Computed values

| compound | space group | case | theory | remark | result |
|---|---|---|---|---|---|
| monoclinic hafnium dioxide | P2<sub>1</sub>/c, #14 | Si<sub>Hf</sub>-W<sub>Hf</sub> complex, μ<sub>tot</sub>(q = -1) = 1 μB, μ<sub>tot</sub>(q = -2) = 2 μB, q = -2 in a metastable atomic configuration | HSE06 | may be a broken-symmetry spin state; such barriers missed their lab check, and real ones can be far lower | classical electron capture barrier at charge -1 from the configuration coordinate diagram 0.03 eV; Marcus-theory energy barrier to electron capture, initial charge -1 0.04 eV |
| (101) surface of α-cristobalite SiO<sub>2</sub> with 4.9 Q³ silanols per nm² | - | reaction O-Sn(NMe2)(OH)2* + H2O → O-Sn(OH)3* + HNMe2 (co-reactant's ligand exchange; following O-H* + Sn(NMe2)4 → O-Sn(NMe2)3* + HNMe2 and then O-Sn(NMe2)3* + H2O → O-Sn(NMe2)2(OH)* + HNMe2 and then O-Sn(NMe2)2(OH)* + H2O → O-Sn(NMe2)(OH)2* + HNMe2; the grafted Sn is bonded to one O of the surface), A<sub>cell</sub> = 1.63 nm² | r2SCAN+rVV10 | - | zero-point energy correction to the activation barrier from the adsorbed state -0.10 eV; change in zero-point energy from the separated reactants to the transition state 0.01 eV; ΔZPE_ads (pre-reaction state) 0.11 eV; ZPE correction to the reaction energy from separated reactants to separated products 0.07 eV |